Calculated properties

tetragonal AuAlTe<sub>2</sub> (#122) by r2SCAN meta-GGA → θ<sub>D</sub> from elastic constants 190.5 K
GaAl3P3Bi (R3m) by HSE06 hybrid DFT → θ<sub>D</sub> from elastic constants 379.9 K
orthorhombic Ga<sub>2</sub>SbP (#26), on the lattice of Ga2AsP by GAM → θ<sub>D</sub> from elastic constants 325.8 K
YTaN2O (P4mm), at 10 GPa by r2SCAN meta-GGA → θ<sub>D</sub> from elastic constants 427.8 K
triclinic FeRh<sub>2</sub>Te<sub>4</sub> (#2) by PET-OMat-S (machine-learned potential) → θ<sub>D</sub> from elastic constants 225.8 K
tetragonal Pb<sub>4</sub>ZnSeTe<sub>4</sub> (#139) by DFT (PBEsol) → θ<sub>D</sub> from elastic constants 176.9 K
rhombohedral KHfTe<sub>2</sub> (#160) by r2SCAN meta-GGA → θ<sub>D</sub> from elastic constants 195.6 K
monoclinic H<sub>8</sub>Zn<sub>3</sub>P<sub>2</sub>O<sub>12</sub> (#14) by DFT (PBEsol) → θ<sub>D</sub> from elastic constants 513.4 K
tetragonal CoRh<sub>6</sub>Au (#123) by PET-OMat-S (machine-learned potential) (remark: not the ground state) → θ<sub>D</sub> from elastic constants 376.0 K
orthorhombic silver sulfide (#63) by HSE06 hybrid DFT (remark: doubtful: it relaxed to a cell whose proportions differ from the given one's by over 8%) → θ<sub>D</sub> from elastic constants 139.9 K [observed: Ag2S (α, monoclinic, P21/c): Debye temperature = 70 K]
monoclinic Ca<sub>2</sub>Sc<sub>3</sub>O<sub>6</sub> (#12) by r2SCAN meta-GGA → θ<sub>D</sub> from elastic constants 686.5 K
tetragonal LiPtPd<sub>2</sub> (#123) by r2SCAN meta-GGA → θ<sub>D</sub> from elastic constants 301.8 K
monoclinic Mg<sub>3</sub>Zn<sub>4</sub>Te<sub>7</sub> (#8), on the lattice of Cd3Zn4Te7 by DFT (PBEsol) → θ<sub>D</sub> from elastic constants 202.3 K
orthorhombic ScAl<sub>2</sub>Ga<sub>2</sub>N<sub>5</sub> (#44) by r2SCAN meta-GGA → θ<sub>D</sub> from elastic constants 644.8 K
orthorhombic Rh<sub>5</sub>Sn<sub>3</sub> (#65) by DFT (PBEsol) → θ<sub>D</sub> from elastic constants 359.3 K
tetragonal Zn<sub>2</sub>SnSiP<sub>4</sub> (#82) by DFT (PBEsol) → θ<sub>D</sub> from elastic constants 408.3 K
B2S3 (P3121) by DFT (PBEsol) → θ<sub>D</sub> from elastic constants 410.4 K
WCu2Al (P4/mmm) by HSE06 hybrid DFT → θ<sub>D</sub> from elastic constants 414.1 K
rhombohedral LiIrSi<sub>2</sub>O<sub>6</sub> (#146) by HSE06 hybrid DFT → θ<sub>D</sub> from elastic constants 635.5 K
orthorhombic Cs<sub>2</sub>CdPb (#63) by r2SCAN meta-GGA → θ<sub>D</sub> from elastic constants 86.92 K
monoclinic Ta<sub>2</sub>IrNi<sub>8</sub> (#12) by DFT (PBEsol) → θ<sub>D</sub> from elastic constants 396.5 K
rhombohedral Mg<sub>3</sub>ZnSTe<sub>3</sub> (#160) by HSE06 hybrid DFT → θ<sub>D</sub> from elastic constants 225.2 K
PtSi2 (Pnnm) by DFT (PBEsol) → θ<sub>D</sub> from elastic constants 377.8 K
rhombohedral Sc<sub>2</sub>BiS (#166) by r2SCAN meta-GGA → θ<sub>D</sub> from elastic constants 325.9 K